Simulation summary

The reaction O-H* + HfCl4 → O-HfCl3* + HCl at a full inhibitor layer of 1,2,4-triazole (bound by triazole + OH* → C2H2N3* + H2O; 3.4 per nm²), less one molecule per cell, on amorphous SiO2 with 4.1×10¹⁴ OH/cm² (1.45 nm² supercell, gas pressure 10 Pa) was studied in transition-state theory on HSE06-D3(BJ)//r2SCAN+rVV10 (remark: not checked against measurements; one patch of a glass that a learned potential made; the slab has a lower form; with estimated vibrations), where its Arrhenius activation energy E_a with the adsorbed state as initial state, T = 250 °C equals 0.76 eV, its log10(k/s⁻¹) from the adsorbed state at 250 °C equals 5.8, its log10 of the backward rate constant (s⁻¹) at 250 °C equals 5.9, its k_B T² d ln k_des/dT for the gaseous product at 250 °C equals 0.39 eV, its log10 of the desorption rate constant of the gaseous product in s⁻¹ at 250 °C equals 11.9 and its log10 of the reaction probability per surface collision at 250 °C equals 0.0.

Within transition-state theory on r2SCAN+rVV10, the reaction N-H* + HfCl4 → N-HfCl3* + HCl at a full inhibitor layer of benzenethiol (bound by PhSH + NH2* → C6H5S* + NH3; 3.4 per nm²) on amorphous Si3N4 with surface densities of 4.3 NH2 and 4.3 NH per nm² (1.16 nm² supercell, gas pressure 10 Pa) (remark: not checked against measurements; its edge-sharing tetrahedra may be unusually reactive; one patch of a glass that a learned potential made; the slab has a lower form; with estimated vibrations) is found to have an Arrhenius activation energy E_a with the adsorbed state as initial state, T = 250 °C of 1.65 eV, a log10(A / s⁻¹) for the reaction from the adsorbed state at 250 °C of 10.8, a log10(k/s⁻¹) from the adsorbed state at 250 °C of -5.2, a log10 of the backward rate constant (s⁻¹) at 250 °C of 12.4 and a log10 of the reaction probability per surface collision at 250 °C of -18.3.